First-principles data

ScBaLiTeO6 (F-43m, cubic) by LDA+U -> m_h* (harmonic average over directions) 0.906 m0
PbAl2HfO6 (P4/mmm) by r²SCAN (remark: doubtful) -> m_h* (harmonic average over directions) 0.483 m0
Mg2GeZnO4 (P4mm, tetragonal) by AM05 -> m_h* (harmonic average over directions) 1.474 m0
Ga2S2Te (I41md, tetragonal), +3.6% isotropic strain within the (001) plane by PBEsol (remark: doubtful) -> m_h* (harmonic average over directions) 2.085 m0
Zn6S5Se (P3m1, trigonal), -2% isotropic strain within the (0001) plane by PBEsol -> m_h* (harmonic average over directions) 0.397 m0, E_strain 8.888 meV atom⁻¹, ⟨σ_∥⟩ (tension positive) -3.255 GPa
NbBiLi2O6 (Amm2, orthorhombic) by revPBE -> m_h* (harmonic average over directions) 3.322 m0
GaScN2 (P3m1, trigonal) by rSCAN -> m_h* (harmonic average over directions) 2.485 m0
TiZrPb2O6 (P4/mmm, tetragonal), constrained to the Ba2ZrTiO6 lattice by PBE -> m_h* (harmonic average over directions) 0.464 m0
Ti2SrPbO6 (Amm2, orthorhombic) by mBJ (remark: doubtful) -> m_h* (harmonic average over directions) 1.051 m0
kochkarite (PbBi4Te7) (P-3m1) by GLLB-SC -> m_h* (harmonic average over directions) 0.094 m0
NaKCl2 (P-3m1, trigonal), +0.75% isotropic strain within the (0001) plane by TASK -> m_h* (harmonic average over directions) 2.067 m0
GeTiO3 (P4mm, tetragonal) by rev-vdW-DF2 -> m_h* (harmonic average over directions) 0.642 m0